## Ba1 Hf2 O6 Sr1 [Fm-3m]
DFT-r2SCAN results
compression modulus: 173 GPa

## Ni1 Sc1 Sn1 [P-62c]
DFT-r2SCAN results
compression modulus: 113 GPa

## Hf1 Sb1 Te1 [Immm]
r2SCAN+rVV10 results
compression modulus: 85 GPa

## B1 O2 Tl1 [P41]
DFT-r2SCAN results
compression modulus: 22 GPa